## CCHCHCHCO/Rh(111) adsorption system
rev-vdW-DF2 results
smallest bond length between C of the adsorbate and Rh of the surface: 1.92 Å
smallest bond length between O of the adsorbate and Rh of the surface: 2.10 Å
maximum C-C bond length within the adsorbate: 1.45 Å
maximum C–H bond distance in the adsorbate: 1.10 Å
intra-adsorbate C–O bond length: 1.28 Å